Calculated properties

1. RbCsAg3AuP2 (space group Cm): HISS+SOC (remark: doubtful: it includes the strain energy of another functional's geometry) energy of mixing from RbCsAu4P2 and RbCsAg4P2 in the I-4m2 structure -2.296 meV/atom
2. RbCsAgAu3P2 (space group Cm): HSE (remark: doubtful: it includes the strain energy of another functional's geometry) energy of mixing from RbCsAu4P2 and RbCsAg4P2 in the I-4m2 structure -3.857 meV/atom